DFT results

r²SCAN run on CoCu3In6 (P3m1), (11-20) surface, 6.7 Å film finished: average nearest-neighbour interatomic distance = 2.630 Å, slab thickness between the outermost nuclei = 5.034 Å, minimum interatomic distance = 2.537 Å
r²SCAN run on La2Cu2Ga (100) (Immm), thickness t = 8.6 Å finished: average nearest-neighbour interatomic distance = 2.704 Å, slab thickness between the outermost nuclei = 6.606 Å, minimum interatomic distance = 2.417 Å
rVV10 run on NpI3 (Cmcm), isolated sheet, 3 layers thick finished: average nearest-neighbour interatomic distance = 3.217 Å, thickness t measured between outermost atomic centres = 18.98 Å, mean interlayer d-spacing = 7.014 Å
r²SCAN run on BaSrSeTe (11-20) (R3m), thickness t = 9.3 Å finished: average nearest-neighbour interatomic distance = 3.119 Å, slab thickness between the outermost nuclei = 7.404 Å, minimum interatomic distance = 3.028 Å
r²SCAN run on Ca2PdAl3 (10-10) (P6_3/mmc), thickness t = 9.7 Å finished: average nearest-neighbour interatomic distance = 2.841 Å, slab thickness between the outermost nuclei = 8.268 Å, minimum interatomic distance = 2.665 Å
PBEsol run on Ga3PSb2 (11-20) (P3m1), thickness t = 6.3 Å finished: average nearest-neighbour interatomic distance = 2.497 Å, slab thickness between the outermost nuclei = 4.927 Å, minimum interatomic distance = 2.326 Å
r²SCAN run on Pt3Ni4 (Immm), (010) surface, 7.1 Å film finished: average nearest-neighbour interatomic distance = 2.509 Å, slab thickness between the outermost nuclei = 5.297 Å, minimum interatomic distance = 2.453 Å
r²SCAN run on Hf2ZrTiN4 (11-20) (R-3m), thickness t = 6.3 Å finished: average nearest-neighbour interatomic distance = 2.081 Å, slab thickness between the outermost nuclei = 4.924 Å, minimum interatomic distance = 1.982 Å
r²SCAN run on Hf3TaRh2 (110) (P4/mmm), thickness t = 9.2 Å finished: average nearest-neighbour interatomic distance = 2.742 Å, slab thickness between the outermost nuclei = 7.107 Å, minimum interatomic distance = 2.631 Å
PBEsol run on Au6In2Sn (100) (C2/m), thickness t = 6.5 Å finished: average nearest-neighbour interatomic distance = 2.727 Å, slab thickness between the outermost nuclei = 5.504 Å, minimum interatomic distance = 2.672 Å
r²SCAN+D3(BJ) run on TaPdNiTe3 (P2_1/m), isolated sheet, 1 layer thick finished: average nearest-neighbour interatomic distance = 2.574 Å, thickness t measured between outermost atomic centres = 3.977 Å, a-axis length = 3.711 Å, cell parameter along the b axis = 10.99 Å
PBEsol run on MgIn3Sn2, (010)-oriented slab, ~14 Å thick, indexed on the ordered crystal's axes, outermost Sn replaced by Ge finished: average nearest-neighbour interatomic distance = 3.057 Å, thickness t measured between outermost atomic centres = 11.96 Å, distance from a substituted site to the nearest host atom in the film = 2.835 Å
r²SCAN run on MgIrO4 (001) (P2_1/c), thickness t = 5.0 Å finished: average nearest-neighbour interatomic distance = 1.876 Å, slab thickness between the outermost nuclei = 4.292 Å, minimum interatomic distance = 1.788 Å
HSE06 run on NaAg2Cl3 (100) (I4/mmm), thickness t = 5.8 Å finished: average nearest-neighbour interatomic distance = 2.713 Å, slab thickness between the outermost nuclei = 4.055 Å, minimum interatomic distance = 2.690 Å
HSE06 run on LiSrBi (100) (Pnma), thickness t = 4.0 Å finished: average nearest-neighbour interatomic distance = 2.976 Å, slab thickness between the outermost nuclei = 3.008 Å, minimum interatomic distance = 2.846 Å
PBEsol run on EuNiSi2 (001) (Cmcm), thickness t = 8.0 Å (remark: not the ground state) finished: average nearest-neighbour interatomic distance = 2.482 Å, slab thickness between the outermost nuclei = 6.232 Å, minimum interatomic distance = 2.275 Å